Calculated properties

Zr3IrAl3Si2 in No. 189 was studied in DFT-r2SCAN, where its absorption cross section per unit volume of a small sphere in water from 400 to 700 nm equals 12 μm²/μm³ and its absorption cross section per unit volume of a small sphere in water from 700 to 1350 nm equals 4.8 μm²/μm³.
AuIn2Ga in No. 160 was studied in DFT-r2SCAN, where its PDOS(EF) of gold 5d orbitals per eV per atom of Au equals 0.068, its PDOS(EF) of indium 5s orbitals per eV per atom of In equals 0.078, its PDOS(EF) of indium 5p orbitals per eV per atom of In equals 0.31, its PDOS(EF) of gallium 4s orbitals per eV per atom of Ga equals 0.092 and its PDOS(EF) of gallium 4p orbitals per eV per atom of Ga equals 0.31.
Within r2SCAN+rVV10, CaAsSe3 in No. 14 is found to have a hole effective mass at 2° from the c* axis of 0.95 m_e, an effective hole mass along a direction 2° from the a axis of 2.2 m_e and a hole effective mass along the b axis of 3.5 m_e.
CsTlPdCl4 in Pmmm was studied in r2SCAN+rVV10, where its hole effective mass along the b axis equals 1.6 m_e, its hole effective mass along the c axis equals 4.2 m_e and its effective hole mass parallel to a equals 4.3 m_e.
Within DFT-HSE06, (NH4)2CrF6 in P-3m1 is found to have a theoretical minimum direct energy gap of 3.20 eV.
Within DFT-r2SCAN, Mg2Pd4AuSb in R-3m is found to have a Vzz at the Mg nucleus of 0.20 ×10²¹ V/m², a (Vxx − Vyy)/Vzz at the Mg site of 0.00, a Mg NQCC (absolute value) of 0.985 MHz, a max. NQR freq. (Mg) of 0.295 MHz, a Vzz at the Sb nucleus of -3.53 ×10²¹ V/m² and a (Vxx − Vyy)/Vzz at the Sb site of 0.00.
Within DFT-r2SCAN, CaHAsO4 in No. 13 is found to have a Vzz at the Ca nucleus of -2.09 ×10²¹ V/m², a (Vxx − Vyy)/Vzz at the Ca site of 0.30, a Ca NQCC (absolute value) of 2.07 MHz, a max. NQR freq. (Ca) of 0.439 MHz, a Vzz at the H nucleus of -0.41 ×10²¹ V/m² and a (Vxx − Vyy)/Vzz at the H site of 0.93.
K4N2Br3 in No. 15 was studied in r2SCAN+rVV10, where its magnetization equals 0.042 T.
Within r2SCAN+U, K2GaNpCl6 in No. 146 is found to have a distance to the convex hull of 104 meV per atom and a density ρ of 3.00 g cm⁻³.
Within DFT-r2SCAN, Ca5P3 in No. 193 is found to have a number of interstitial electrons per formula unit of 0.37.
TiW3 in No. 123 was studied in DFT-r2SCAN, where its bulk elastic modulus equals 261 GPa.
Within r2SCAN+U+rVV10, FePdCl6 in No. 15 is found to have an enthalpy of formation of -0.81 eV per atom.